Calculated properties

Cr₂MnO₆Ti (space group R3)
functional: r2SCAN+U
elastic tensor component C15: 2.5 GPa

N₂YZr (space group R3̄m)
functional: r²SCAN
elastic tensor component C11: 417 GPa
elastic tensor component C12: 107 GPa
elastic tensor component C13: 121 GPa
elastic tensor component C33: 414 GPa
elastic tensor component C44: 165 GPa
elastic tensor component C14: 13.7 GPa

La3Rh4In2 (space group C2/m)
functional: r²SCAN
remark: elastically unstable
elastic tensor component C44: -1.9 GPa
elastic tensor component C55: 31.0 GPa
elastic tensor component C66: 10.2 GPa
elastic tensor component C15: -1.4 GPa
elastic tensor component C25: -6.4 GPa
elastic tensor component C35: 16.7 GPa

Ge₆Ru₇Y₄ (space group Im3̄m)
functional: r²SCAN
elastic tensor component C11: 250 GPa
elastic tensor component C12: 105 GPa
elastic tensor component C44: 93.3 GPa